First-principles data

MEAM (force field) run on cubic diamond (C), +1.6% strain along [001], no Poisson relaxation (remark: without LO-TO splitting) finished: maximum zone-center phonon frequency (no LO-TO splitting) = 726 cm^-1 [measured: unstrained C (diamond, Fd-3m): highest zone-centre phonon = 1332 cm⁻¹ (single crystal, Raman)]
PBEsol run on omega-phase Ti, under 3 GPa finished: relative change in volume ΔV/V0 = -2.380 %
EAM (force field) run on Mo3Ti (Pm-3n) finished: min. optical phonon freq. at Γ (imag. as negative) = 160.6 cm^-1
GW (G₀W₀@PBEsol) run on CaCN2 (R-3m) finished: computed E_gap = 5.47 eV